Formula, Symmetry, Case, Functional, Remark, Result
monoclinic hafnium(IV) oxide, -, "H–N defect pair (Hᵢ–Nᵢ), total magnetization (μB): 1 for q = +3, 0 for q = +2, metastable minimum for q = +2", r²SCAN, the pair isn't bound at some charges; from an extrapolated curve; such values missed their lab check, "relaxation energy (charge +3, from the geometry of charge +2) 1.69 eV; Huang Rhys factor (charge +3, from the geometry of charge +2) 51"
corundum (aluminum(III) oxide), -, "Se-for-O substitution (SeO), total magnetic moment 0 μB for q = +4 and 1 μB for q = +3", DD-r2SCAN, it has rearranged away from the named sites; one charge is never the lowest (negative U); an unsure charge correction; such values missed their lab check, "relaxation energy (charge +4, from the geometry of charge +3) 2.31 eV; Huang Rhys factor (charge +4, from the geometry of charge +3) 46; effective phonon energy (charge +4, along the +4/+3 configuration coordinate) 46 meV; relaxation energy (charge +3, from the geometry of charge +4) 2.13 eV; Huang Rhys factor (charge +3, from the geometry of charge +4) 50; effective phonon energy (charge +3, along the +4/+3 configuration coordinate) 38 meV"
zinc-blende gallium monoarsenide, -, "Ti-for-Ga substitution (TiGa), total magnetic moment 1 μB for q = 0 and 2 μB for q = -1", HISS, such values missed their lab check, "relaxation energy (charge 0, from the geometry of charge -1) 0.11 eV; Huang Rhys factor (charge 0, from the geometry of charge -1) 5.1; effective phonon energy (charge 0, along the 0/-1 configuration coordinate) 20 meV; relaxation energy (charge -1, from the geometry of charge 0) 0.11 eV; Huang Rhys factor (charge -1, from the geometry of charge 0) 5.0; effective phonon energy (charge -1, along the 0/-1 configuration coordinate) 20 meV"
wurtzite gallium mononitride, -, "native Ga interstitial (Gaᵢ), total magnetic moment 1 μB for q = +2 and 0 μB for q = +1", r²SCAN, such values missed their lab check, "relaxation energy (charge +2, from the geometry of charge +1) 0.91 eV; relaxation energy (charge +1, from the geometry of charge +2) 0.75 eV"
4H-SiC, P63mc, "vacancy of Si next to a vacancy of Si, on the hexagonal site of Si and the hexagonal site of Si, net spin 6 μB at charge -2 and 5 μB at charge -3, in a metastable form at charge -2", HSE, the same atoms are lower as another defect; the spin is unsure; the pair isn't bound at some charges; such values missed their lab check, "relaxation energy (charge -2, from the geometry of charge -3) 0.25 eV; Huang Rhys factor (charge -2, from the geometry of charge -3) 3.9; effective phonon energy (charge -2, along the -2/-3 configuration coordinate) 50 meV; relaxation energy (charge -3, from the geometry of charge -2) 0.25 eV; Huang Rhys factor (charge -3, from the geometry of charge -2) 3.9; effective phonon energy (charge -3, along the -2/-3 configuration coordinate) 50 meV"
beta-gallium sesquioxide, No. 12, "O vacancy (VO), 3-coordinate O site, mean O–Ga bond length 1.91 Å, spin-only moments 0 μB (charge +2) and 1 μB (charge +1), charge +2 in a higher-lying local minimum", r²SCAN, one charge is never the lowest (negative U); such values missed their lab check, "relaxation energy (charge +2, from the geometry of charge +1) 1.69 eV"
α-germanium, -, "vacancy–H defect pair (V_Ge–Hᵢ), total magnetic moment 1 μB for q = -2 and 0 μB for q = -3", DD-r2SCAN, less sure for a partly filled level; such values missed their lab check, "relaxation energy (charge -2, from the geometry of charge -3) 0.05 eV; Huang Rhys factor (charge -2, from the geometry of charge -3) 3.4; effective phonon energy (charge -2, along the -2/-3 configuration coordinate) 13 meV; relaxation energy (charge -3, from the geometry of charge -2) 0.05 eV; Huang Rhys factor (charge -3, from the geometry of charge -2) 3.7; effective phonon energy (charge -3, along the -2/-3 configuration coordinate) 14 meV"
diamond cubic elemental silicon, -, "Se–H defect pair (Se_Si–Hᵢ), total magnetic moment 0 μB for q = +1 and 1 μB for q = 0", DD-r2SCAN, depends on the cell's size; such values missed their lab check, "relaxation energy (charge +1, from the geometry of charge 0) 0.04 eV; Huang Rhys factor (charge +1, from the geometry of charge 0) 1.5; effective phonon energy (charge +1, along the +1/0 configuration coordinate) 24 meV; relaxation energy (charge 0, from the geometry of charge +1) 0.03 eV; Huang Rhys factor (charge 0, from the geometry of charge +1) 1.4; effective phonon energy (charge 0, along the +1/0 configuration coordinate) 22 meV"
β-trisilicon tetranitride, -, "Sb-for-N substitution (SbN), 3-coordinate N site, mean N–Si bond length 1.74 Å, spin-only moments 1 μB (charge -1) and 0 μB (charge -2), charge -2 in a higher-lying local minimum", HSE, it has rearranged away from the named sites; one charge is never the lowest (negative U); such values missed their lab check, "relaxation energy (charge -1, from the geometry of charge -2) 1.60 eV; Huang Rhys factor (charge -1, from the geometry of charge -2) 29; effective phonon energy (charge -1, along the -1/-2 configuration coordinate) 51 meV; relaxation energy (charge -2, from the geometry of charge -1) 1.40 eV; Huang Rhys factor (charge -2, from the geometry of charge -1) 22; effective phonon energy (charge -2, along the -1/-2 configuration coordinate) 59 meV"
monoclinic zirconium(IV) oxide, No. 14, "Te-for-O substitution (TeO), O site surrounded by 3 Zr atoms averaging 2.09 Å away, m_tot(q = 0) = 0 μB, m_tot(q = -1) = 1 μB", r²SCAN, such values missed their lab check, "relaxation energy (charge 0, from the geometry of charge -1) 0.67 eV; Huang Rhys factor (charge 0, from the geometry of charge -1) 14; effective phonon energy (charge 0, along the 0/-1 configuration coordinate) 37 meV; effective phonon energy (charge -1, along the 0/-1 configuration coordinate) 29 meV"
InGaZnO₄ (indium gallium zinc oxide), No. 10, "Ga–vacancy defect pair (GaZn–VO), cations ordered, O site, first shell of 2 Ga + 2 Zn with mean distance 1.99 Å, m_tot = 1 μB at q = +2 and 0 μB at q = +1, metastable (not lowest-energy) state at q = +2", DD-r2SCAN, one charge is never the lowest (negative U); the pair isn't bound at some charges; such values missed their lab check, "relaxation energy (charge +2, from the geometry of charge +1) 1.38 eV; Huang Rhys factor (charge +2, from the geometry of charge +1) 63; effective phonon energy (charge +2, along the +2/+1 configuration coordinate) 19 meV; relaxation energy (charge +1, from the geometry of charge +2) 1.19 eV; Huang Rhys factor (charge +1, from the geometry of charge +2) 49; effective phonon energy (charge +1, along the +2/+1 configuration coordinate) 20 meV"
alpha-quartz silicon(IV) oxide, -, "P-for-Si substitution (PSi), total magnetic moment 0 μB for q = +1 and 1 μB for q = 0", DD-r2SCAN, one charge is never the lowest (negative U); such values missed their lab check, "relaxation energy (charge +1, from the geometry of charge 0) 4.08 eV; Huang Rhys factor (charge +1, from the geometry of charge 0) 96; effective phonon energy (charge +1, along the +1/0 configuration coordinate) 40 meV; effective phonon energy (charge 0, along the +1/0 configuration coordinate) 43 meV; emission width at 0 K (hole capture at charge 0) 0.88 eV"
cubic diindium trioxide, -, "Sc-for-In substitution (ScIn), In site surrounded by 6 O atoms averaging 2.19 Å away, m_tot(q = +1) = 1 μB, m_tot(q = 0) = 0 μB", HSE, from an extrapolated curve; such values missed their lab check, "relaxation energy (charge +1, from the geometry of charge 0) 0.78 eV; Huang Rhys factor (charge +1, from the geometry of charge 0) 25"
2H-aluminium nitride, -, "Al vacancy (VAl), total magnetization (μB): 1 for q = -2, 0 for q = -3, metastable minimum for q = -2", r²SCAN, such values missed their lab check, "relaxation energy (charge -2, from the geometry of charge -3) 0.44 eV; Huang Rhys factor (charge -2, from the geometry of charge -3) 7.0; effective phonon energy (charge -2, along the -2/-3 configuration coordinate) 46 meV; relaxation energy (charge -3, from the geometry of charge -2) 0.69 eV; Huang Rhys factor (charge -3, from the geometry of charge -2) 11; effective phonon energy (charge -3, along the -2/-3 configuration coordinate) 55 meV"
MgO (magnesium monoxide), No. 225, "P-for-O substitution (PO), total magnetic moment 1 μB for q = +4 and 0 μB for q = +3", HSE, it has rearranged away from the named sites; one charge is never the lowest (negative U); an unsure charge correction; such values missed their lab check, "relaxation energy (charge +4, from the geometry of charge +3) 1.22 eV; Huang Rhys factor (charge +4, from the geometry of charge +3) 19; effective phonon energy (charge +4, along the +4/+3 configuration coordinate) 58 meV; relaxation energy (charge +3, from the geometry of charge +4) 1.30 eV; Huang Rhys factor (charge +3, from the geometry of charge +4) 20; effective phonon energy (charge +3, along the +4/+3 configuration coordinate) 59 meV"